Simulation summary

With DFT-r2SCAN, we obtain for rhombohedral In3Al2N2P3(11-20) surface (R3m) (d_slab = 3.8 Å) a mean nearest-neighbour distance of 2.137 angstrom, an extent of the slab's atomic coordinates along the surface normal of 2.996 angstrom and a shortest nearest-neighbor distance of 1.778 angstrom. With MACE-MPA-0 (machine-learned potential), we obtain for rhombohedral Rh3Co4 (R3m) a volume per atom of 13 Å³ per atom. Calculations on a Nb dopant on a Zr site (site 1 of 4) in trigonal Zr5Te6 (P-3m1) (1/15 substitution) with MS1 (remark: doubtful: it includes the strain energy of another functional's geometry) yield a ΔE_sub of 1.6 eV. Calculations on tetragonal Nb3B2 (P4/mbm) with r²SCAN+SOC yield a density of states within about 0.2 eV of the Fermi energy of 0.252 states/eV per atom. Calculations on a neutral Ta-on-Al antisite in Ta2Ir2AlSb (Fdd2) (24-atom cell, from the pure elements) with PET-MAD-S 1.6 (machine-learned potential) yield a defect formation enthalpy ΔHf of 2.8 eV. With DFT-PBEsol, we obtain for orthorhombic IrPTe(0 0 1) surface (Pbca) (d_slab = 18.3 Å) a theoretical band gap Eg of 0.5 eV. Calculations on rhombohedral ScInS2 (R-3m) with DFT-r2SCAN yield a me* of 0.87 m_e. With r²SCAN+SOC, we obtain for neutral antisite Cd on the Zn sublattice in orthorhombic Mg2CdZnTe4 (Amm2) (vs. pure elements, 48 atoms/cell) (remark: doubtful: it includes the strain energy of another functional's geometry) a defect formation enthalpy ΔHf of -0.2 eV. Calculations on a neutral missing H atom (site 2 of 3) in monoclinic MnC6N6H8O2 (C2/m) (46 atoms/cell) with LDA+U yield a theoretical widest band gap in the vicinity of the Fermi level of 1.383 eV and a theoretical electronic gap between occupied and empty levels of 1.383 eV. Calculations on rhombohedral Ge6SiC(11-20) surface (R3m) (d_slab = 9.5 Å) with rev-vdW-DF2 yield a vacuum work function of 4.3 eV. Calculations on triclinic La2W2O9 with SCAN+rVV10 (remark: doubtful: it includes the strain energy of another functional's geometry) yield an E_form of -3.1 eV per atom. Experiment gives it a formation enthalpy of -3707 kJ/mol, or -2.955 eV/atom. Calculations on monoclinic CuZrF6 (copper(II) hexafluorozirconate) (C2/m) with DFT-r2SCAN yield a volume per atom of 16 Å³ per atom.